crystal  symmetry  system  method  remark  result
arsenopyrite-type FeAsSe  -  (110)-oriented surface, d_slab = 11.8 Å  r²SCAN+rVV10  -  magnetic moment per atom 0.4 μ_B/atom
calcium rhodium germanide CaRhGe3  I4mm, tetragonal  -  optB88-vdW  -  density of states N(E) averaged over approximately EF ± 0.4 eV 0.372 states/eV per atom
Nb2V3Al  P63/mmc  Mn substituting for Nb, 1 in 12  r²SCAN+rVV10  -  substitution energy E_sub 0.8 eV
rhodium indium lead sulfide Rh3InPbS2  R-3m, rhombohedral  Rh_S×, 28-atom cell, μi = μi(pure element)  HSE06  doubtful: it includes the strain energy of another functional's geometry  ΔEf 2.8 eV